harmonic transition-state theory on r2SCAN+rVV10//rev-vdW-DF2 gives Ta–I bond cleavage in adsorbed TaI, leaving Ta* and I*, on TaSi$_{2}$(10$\bar{1}$2) with Si termination (remark: the same calculation in rev-vdW-DF2 missed its lab check on barriers; the surface itself rearranges) a decadic logarithm of the forward rate coefficient in s⁻¹ at 200 °C of -4.5, a decadic logarithm of the forward rate coefficient in s⁻¹ at 300 °C of -1.6, a decadic logarithm of the forward rate coefficient in s⁻¹ at 400 °C of 0.5 and a 300 °C reverse rate constant per site at unit coverages, log10(k/s⁻¹) of 8.3.

r2SCAN+rVV10//rev-vdW-DF2 gives AlH2(EtCp) adsorbed on Al/Co-terminated CoAl(110) (remark: the same calculation in rev-vdW-DF2 missed its lab check; some starts fell apart, so it may be short-lived; the slab's lower magnetic state isn't used) an adsorption energy, with more negative values meaning stronger binding of -4.60 eV and an energy of formation from Al(s), CH$_{4}$(g) and H$_{2}$(g) of 4.12 eV.

r2SCAN gives interstitial B in a stack of amorphous SiO2 between Mo(110) electrodes with 1.8 more O per nm² (1.7 Å from the electrode's outer plane at interface 1, 8.9×10¹³ per cm²) (remark: one site in one model; includes a wider rearrangement of the stack; another form of the defect shifts it differently; only its sign was checked against measurements) an electron barrier shift (positive for an increase in effective work function) of -0.27 eV.

rev-vdW-DF2//PBE0-D3(BJ) predicts that the gas-phase reaction CH3CH2CH3 → CH3CHCH3 + H (remark: not checked against measurements) has a ΔH_298K of reaction of 402.4 kJ/mol.

r2SCAN on HSE06 geometries predicts that the point defect Mg$_{\mathrm{Hf}}$ in monoclinic HfO$_{2}$ (charge -1, spin 1/2, about C1 symmetry, nucleus: Mg with 6 O at 2.02 to 2.25 Å, part of the defect, 2.17 Å from the atom with the most spin) (remark: this charge is never the stable one) has a ²⁵Mg NQCC of 4.45 MHz and an integrated spin magnetization in the atom's Voronoi volume of -0.004 electrons.

r2SCAN predicts that the point defect La$_{\mathrm{Ga}}$ in wurtzite GaN (P6$_{3}$mc, #186) has a no. of unpaired electrons for defect charge +1 of 1, a no. of unpaired electrons for defect charge 0 of 0.0 and a local magnetic moment on the La atom in charge state +1, within its PAW sphere of 0.08 μ_B.

transition-state theory on optB88-vdW//r2SCAN+rVV10 predicts that the reaction [C11H19O2]* + Ru(EtCp)2 → EtCp* + [C11H19O2]Ru(EtCp)* (Ru(EtCp)2 = bis(ethylcyclopentadienyl)ruthenium) at a full inhibitor layer of 2,2,6,6-tetramethyl-3,5-heptanedione (enol) (bound by Hthd → C11H19O2* + ½ H2; 1.9 per nm²) on bare Ru(0001) (1.57 nm² cell, gas at 10 Pa) (remark: not checked against measurements; from a constrained structure, not a true saddle; with estimated vibrations) has a decadic logarithm of the rate coefficient in s⁻¹ for reaction out of the adsorbed state at 250 °C of -47.3.

RPBE//rev-vdW-DF2 predicts that Ir(CH$_{2}$CHCH$_{2}$)* dissociation to Ir(CH$_{2}$CHCH)* + H* at the (211) surface of iridium has an E$_{TS}$ − E$_{IS}$, with the adsorbed reactant as initial state of 0.68 eV.

optB88-vdW//r2SCAN+rVV10 gives tetrakis(dimethylamido)hafnium adsorbed on a full inhibitor layer of (dimethylamino)trimethylsilane (bound by SiMe3(NMe2) + H* → SiC3H9* + C2H7N; 3.4 per nm²) on a-TiO$_{2}$ with a surface OH coverage of 4.1 per nm² (1.46 nm² cell) (remark: not checked against measurements; one patch of a glass that a learned potential made) a molecular E$_{ads}$, negative for exothermic adsorption of -0.89 eV.

r2SCAN ΔSCF gives the point defect Ti$_{\mathrm{B}}$ in cubic BAs (charge +1, atom: As with 3 B at 2.03 to 2.11 Å and 1 Ti at 2.33 Å, 2.3 Å from the defect) (remark: such values missed their lab check) an As 3d core-level binding energy shift from the defect-free crystal of -0.04 eV, an initial-state component of the arsenic 3d XPS chemical shift, referenced to the defect-free host of 0.13 eV and a final-state term of the As 3d CLS (referenced to the defect-free bulk) of -0.17 eV.

LAK on r2SCAN geometries gives an O atom (bonded to 1 In and 2 Ga; 3.59 Å from the defect) at an O vacancy (charge +2; the missing O was bonded to 3 Ga; nearest metals Ga at 1.8 Å, Ga at 2.1 Å, Ga at 2.3 Å, In at 2.8 Å and Ga at 3.3 Å) in amorphous InGaZnO_x (In/Ga/Zn molar ratio 1/4/1) (remark: such values missed their lab check; a learned potential made the glass; includes a lasting rearrangement of the glass) an electric quadrupole coupling constant C_Q of the O-17 nucleus of 5.06 MHz.

r2SCAN with semicore states gives a Ga atom (bonded to 5 O at 1.92 to 1.97 Å) in amorphous Ga2O3 (defect-free, quenched sample 4) (remark: such values missed their lab check; a learned potential made the glass) a ⁷¹Ga NMR quadrupolar coupling parameter C_Q of 18.1 MHz.

scalar-relativistic ωB97M-V gives an isolated pair of neutral K and Au atoms (lowest electronic state found, relative to the separate atoms) (remark: not checked against measurements) an interaction energy at a separation of 1.3 Å of 42.98 eV, an interaction energy at a separation of 1.4 Å of 28.17 eV, an interaction energy at a separation of 1.5 Å of 18.39 eV, an interaction energy at a separation of 1.6 Å of 11.89 eV, an interaction energy at a separation of 1.8 Å of 4.552 eV and an interaction energy at a separation of 2 Å of 1.015 eV.

harmonic transition-state theory on r2SCAN+rVV10//rev-vdW-DF2 predicts that the surface reaction Al(N(CH$_{3}$)$_{2}$)F(ads) → AlF(ads) + N(CH$_{3}$)$_{2}$(ads) on IrAl(110) with Al/Ir termination (remark: the same calculation in rev-vdW-DF2 missed its lab check on barriers) has a decadic logarithm of the forward rate coefficient in s⁻¹ at 200 °C of 5.3, a decadic logarithm of the forward rate coefficient in s⁻¹ at 300 °C of 6.6, a decadic logarithm of the forward rate coefficient in s⁻¹ at 400 °C of 7.5 and a 300 °C reverse rate constant per site at unit coverages, log10(k/s⁻¹) of 9.9.

harmonic transition-state theory on optB88-vdW//rev-vdW-DF2 predicts that SiCl$_{3}$OC(CH$_{3}$)(CHC(CH$_{3}$)(O))* → acac* + SiCl$_{3}$* on Ni/Si-terminated NiSi(111) (acac: acetylacetonate) (remark: the same calculation in rev-vdW-DF2 missed its lab check on barriers; only an estimate, as no saddle converged) has a 300 °C reverse rate constant per site at unit coverages, log10(k/s⁻¹) of -4.3 and a base-10 logarithm of the reactive sticking coefficient at 300 °C of 0.0.

HSE06 gives the N$_{\mathrm{O}}$–Zn$_{\mathrm{Ga}}$ center in ZnGaInO$_{4}$ (P2/m, #10) (Ga and Zn ordered in rows, charge +1, spin 1/2, on the O site with 2 Ga and 2 Zn at a mean 1.99 Å, about Cs symmetry, nucleus: Ga with 3 O at 1.84 Å and 1 N at 1.88 Å, 1.88 Å from the atom with the most spin) (remark: this charge is never the stable one; the isotropic part lacks core polarization) a smallest-magnitude principal value of the ⁶⁹Ga hyperfine tensor of -70.6 MHz, an intermediate-magnitude principal value of the ⁶⁹Ga hyperfine tensor of -76.4 MHz and a largest-magnitude principal value of the ⁶⁹Ga hyperfine tensor of -77.8 MHz.

HSE06-D3(BJ)//r2SCAN+rVV10 predicts that the reaction Al* + 3 F* + 3 Sn(acac)2(g) → Al vacancy + Al(acac)3(g) + 3 SnF(acac)(g) at a top Al atom (originally bonded to 5 F) on α-AlF3(11-20) (1.39 nm² cell) (remark: r2SCAN+rVV10 missed its lab check on which materials etch) has a net reaction energy per atom removed of 2.05 eV.

r2SCAN on HSE06 geometries gives the point defect N$_{\mathrm{i}}$ in α-quartz SiO$_{2}$ (charge 0, spin 1/2, about C1 symmetry, nucleus: Si with 3 O at 1.60 to 1.61 Å and 1 N at 1.74 Å, 2.41 Å from the atom with the most spin) (remark: the isotropic part lacks core polarization) an isotropic HFCC of ²⁹Si of 19.3 MHz and an anisotropic part b of the silicon-29 hyperfine interaction (where A∥ = a + 2b) of 0.99 MHz.

LDA gives Al-doped polar orthorhombic HfO$_{2}$ (Pca2₁) with Al on 6.25% of cation sites and charge-compensating vacancies on 1.56% of O sites (clamped to the polar phase's (001) plane at -1% biaxial strain, in its own lowest orientation, one quasi-random Hf30Al2O63 cell) (remark: not checked against measurements) a shortest lattice parameter of the pseudocubic cell of 4.909 angstrom, a b$_{pc}$ (a$_{pc}$ ≤ b$_{pc}$ ≤ c$_{pc}$) of 5.020 angstrom and a longest pseudocubic lattice constant of 5.115 angstrom.

r2SCAN with HSE06 band edges gives the point defect Ga$_{\mathrm{Si}}$ in zinc-blende GeSi (remark: this method missed its lab check) a maximum stable charge state of 0.00 e and a q$_{min}$ (lowest stable charge state) of -1 e.

ωB97M-V/SMD//B3LYP-D4 gives the oxidative attack of CH3C(O)OOH on the Ge–H bond of the SiGe model cluster Ge(SiH$_{3}$)$_{3}$-H in aqueous solution (3 further explicit waters, etchant at 1 mol/L, one-step oxidation) (remark: this method missed its lab check; probably too high, as this functional overestimates saddles with a long O-O bond) a ΔG‡ relative to separated reactants (Ge-O and H-O forming, Ge-H and O-O breaking, 25 °C) of 127.0 kJ/mol.

r2SCAN predicts that GaAs (F$\bar{4}$3m, #216) (under a constant hydrostatic pressure of 8 GPa, in shear on (111) along [11-2], other stresses relaxed, stress and strain counted from the hydrostatic state) has a d(Ga–As) of the most stretched bond at shear strain γ = 17.5% of 2.410 angstrom, a d(Ga–As) of the most stretched bond at shear strain γ = 21% of 2.416 angstrom, a d(Ga–As) of the most stretched bond at shear strain γ = 24.5% of 2.421 angstrom, a d(Ga–As) of the most stretched bond at shear strain γ = 28% of 2.427 angstrom, a d(Ga–As) of the most stretched bond at shear strain γ = 31.5% of 2.432 angstrom and a d(Ga–As) of the most stretched bond at shear strain γ = 35% of 2.438 angstrom.

r2SCAN predicts that an O atom (bonded to 4 Zn; 3.22 Å from the defect) at an O vacancy holding one H (charge +1; as H on metal; the missing O was bonded to 1 Ga and 2 Zn; nearest metals Ga at 1.9 Å, Zn at 2.0 Å, Zn at 2.6 Å, Zn at 2.8 Å and Zn at 2.9 Å) in amorphous gallium zinc oxide with an atomic Ga:Zn ratio of 1:5 (remark: such values missed their lab check; a learned potential made the glass; includes a lasting rearrangement of the glass; the sign means little, as η is near 1) has an electric quadrupole coupling constant C_Q of the O-17 nucleus of -2.40 MHz and an EFG asymmetry parameter η of 0.92.

r2SCAN ΔSCF on HSE06 geometries predicts that an O atom (bonded to 2 Si at 1.63 to 1.67 Å with an angle of 130°; 3.3 Å from the defect's centre; 1.1 Å into the amorphous SiO2 from the Si/SiO2 interface at the channel's lower face) at a Si dangling bond (backed by three Si) (charge 0; spin moment 1 μB; 0.6 Å into the Si from the Si/SiO2 interface at the channel's lower face) in a stack of HfO2/SiO2 on Si(001) (model 2) (remark: atoms' shifts narrowly missed their lab check; one small model of the interface; the mean of any spin-split line) has an E$_{B}$(O 1s, with defect) − E$_{B}$(O 1s, same atom without defect) of -0.02 eV.